Computed values

Zr2Co6C (Fm-3m)
functional: r²SCAN
ratio of absorption cross-section to particle volume for a small sphere suspended in water at wavelengths of 400 to 700 nm: 8.0 μm²/μm³
ratio of absorption cross-section to particle volume for a small sphere suspended in water at wavelengths of 700 to 1350 nm: 2.9 μm²/μm³

Ag2NpBr5 (P1)
functional: r2SCAN+rVV10
d_NN(Ag–Br): 2.73 Å
d_NN(Np–Br): 2.85 Å

RbK6O2 (Ibam)
functional: r2SCAN+rVV10
heat of formation: -0.76 eV atom⁻¹

UO2Cl2 (Pnma)
functional: r²SCAN
energy offset between the first and second valence bands: 0.06 eV